Calculated properties

Formula	System	Method	Zero-point energy correction [eV]
gaseous SnCl3(OAc)⁺	doublet, rearranged, cation of: (acetato)trichlorotin	ωB97X-D3(BJ)	1.456